crystal	system	theory	remark	result
NH3 adsorbed on Si(100)-(2×1), with one F on each dimer atom	coverage 0.85 per nm², intact	RPBE-D3//r²SCAN+rVV10	not checked against measurements	adsorption energy (negative if bound) -0.47 eV
MoO₂Br₂ on Si-terminated tetragonal MoSi₂(112)	-	r²SCAN+rVV10//rev-vdW-DF2	the same calculation in rev-vdW-DF2 missed its lab check; some starts fell apart, so it may be short-lived	adsorption energy (negative if bound) -3.33 eV; formation energy (against Mo(s), HBr(g), H2O(g) and H2(g)) -3.80 eV
SiH3(NEt2) adsorbed on fluorinated monoclinic HfO2(-111), with 18.3 F per nm²	coverage 0.76 per nm², intact	rev-vdW-DF2//r²SCAN+rVV10	not checked against measurements; the surface is metastable, as it has a lower form; a bond of the surface opens	adsorption energy (negative if bound) -0.71 eV
EtSH adsorbed on β-Si3N4(0001) with 6.0 F and 6.0 NH per nm²	coverage 0.67 per nm², intact	r²SCAN+rVV10	not checked against measurements	adsorption energy (negative if bound) -0.47 eV
SiO adsorbed on Si-terminated Mo3Si(110)	-	r²SCAN+rVV10//rev-vdW-DF2	the same calculation in rev-vdW-DF2 missed its lab check	adsorption energy (negative if bound) -3.11 eV; formation energy (against H2O(g), SiH4(g) and H2(g)) -1.36 eV
SiMe3Cl adsorbed on bare β-Ga2O3(010)	coverage 0.73 per nm², intact	HSE06-D3//r²SCAN+rVV10	not checked against measurements; the surface is metastable, as it has a lower form; at best metastable, as a reacted form is lower in r2SCAN+rVV10	adsorption energy (negative if bound) -1.19 eV
CH₃CH₂CH₃/Rh(111)	-	r²SCAN+rVV10//rev-vdW-DF2	the same calculation in rev-vdW-DF2 missed its lab check; the slab's lower magnetic state isn't used	adsorption energy (negative if bound) -0.58 eV; formation energy (against CH4(g) and H2(g)) 0.93 eV
SiH2(NEt2)2 adsorbed on bare AlN(10-10)	coverage 0.59 per nm², intact	RPBE-D3//r²SCAN+rVV10	not checked against measurements; partly dissociated, with a bond stretched by over 18%	adsorption energy (negative if bound) -4.18 eV
Hf(OMe)4 adsorbed on bare Ru(0001)	coverage 0.99 per nm², intact	rev-vdW-DF2	the same calculation in r2SCAN+rVV10 missed its lab check; counts from the monomer, though the vapour can be largely dimers	adsorption energy (negative if bound) -2.40 eV
AlMe3 adsorbed on amorphous InGaZnO4 with 6.9 OH per nm²	coverage 0.86 per nm², intact	ωB97M-V//r²SCAN+rVV10	not checked against measurements; one small patch, and a learned potential made the glass; counts from the monomer, though the vapour can be largely dimers; the surface is metastable, as it has a lower form; at best metastable, as a reacted form is lower in r2SCAN+rVV10	adsorption energy (negative if bound) -1.78 eV
CH2CO adsorbed on Ir(111) precovered with 15.5 Zn per nm²	1.03 nm² cell	r²SCAN+rVV10//rev-vdW-DF2	the same calculation in rev-vdW-DF2 missed its lab check on clean surfaces	adsorption energy (negative if bound) -0.68 eV; change in adsorption energy from the clean surface (positive if weaker) 1.50 eV
CH₃Br on Si-terminated tetragonal WSi₂(112)	-	r²SCAN+rVV10//rev-vdW-DF2	the same calculation in rev-vdW-DF2 missed its lab check	adsorption energy (negative if bound) -0.49 eV; formation energy (against CH4(g), HBr(g) and H2(g)) 0.35 eV
SiMe3Cl adsorbed on α-cristobalite SiO2(101) with 4.9 F per nm²	coverage 0.61 per nm², intact	rev-vdW-DF2//r²SCAN+rVV10	not checked against measurements	adsorption energy (negative if bound) -0.37 eV
AlCl₃(ads) on clean Ni(100)	coverage 1.04 per nm², intact	r²SCAN+rVV10	this method missed its lab check; counts from the monomer, though the vapour can be largely dimers; at best metastable, as a reacted form is lower in r2SCAN+rVV10	adsorption energy (negative if bound) -2.68 eV
HI on Mo(110) with 6.2 preadsorbed Br atoms per nm²	1.12 nm² cell	optB88-vdW//rev-vdW-DF2	the same calculation in rev-vdW-DF2 missed its lab check on clean surfaces	adsorption energy (negative if bound) -0.63 eV
COS(ads) on Si₀.₅Ge₀.₅(100)-(2×1)-H, with two H per dimer, one on each atom	coverage 0.82 per nm², intact	rev-vdW-DF2//r²SCAN+rVV10	not checked against measurements; one random arrangement of the alloy	adsorption energy (negative if bound) -0.20 eV
MoO2Cl2 adsorbed on fluorinated rutile TiO2(110), with 5.2 terminal F and 5.2 bridging F per nm²	coverage 0.87 per nm², intact	RPBE-D3//r²SCAN+rVV10	not checked against measurements; depends on the slab's thickness; the surface is metastable, as it has a lower form	adsorption energy (negative if bound) -0.21 eV
TiBr₄ adsorbed on clean cubic TaN(100) (distorted)	coverage 0.65 per nm², intact	rev-vdW-DF2	the same calculation in r2SCAN+rVV10 missed its lab check; the thin slab distorts; the surface is metastable, as it has a lower form	adsorption energy (negative if bound) -4.67 eV
c-CH₂CH₂CH₂CHCH/Cu(111)	-	rev-vdW-DF2	this method missed its lab check	adsorption energy (negative if bound) -0.59 eV; formation energy (against CH4(g) and H2(g)) 4.22 eV
hydroxylated α-Al₂O₃(0001) (15.3 bridging OH per nm²) with adsorbed SnBr₄	coverage 0.73 per nm², intact	HSE06-D3//r²SCAN+rVV10	not checked against measurements; a bond of the surface opens	adsorption energy (negative if bound) -1.15 eV
OH adsorbate on a bare m-ZrO₂(1̄11) slab	coverage 0.75 per nm², intact	r²SCAN+rVV10	not checked against measurements	adsorption energy (negative if bound) -1.90 eV
acetone adsorbed on Co(0001), with a full layer of H in fcc hollows	coverage 1.19 per nm², intact	vdW-DF2	not checked against measurements; at best metastable, as a reacted form is lower in r2SCAN+rVV10	adsorption energy (negative if bound) -0.34 eV
PF₃ adsorbed on the Al/Rh-terminated RhAl(110) surface	-	r²SCAN+rVV10//rev-vdW-DF2	the same calculation in rev-vdW-DF2 missed its lab check	adsorption energy (negative if bound) -2.14 eV; formation energy (against HF(g), PH3(g) and H2(g)) -3.54 eV
atomic Cl adsorbed on 4H-SiC(000-1), with one H on each top C atom	coverage 1.02 per nm²	RPBE-D3//r²SCAN+rVV10	not checked against measurements; the gap nearly closes, so it's sensitive to the cell and method	adsorption energy (negative if bound) -1.24 eV; adsorption energy (against half a free Cl2 molecule) 0.06 eV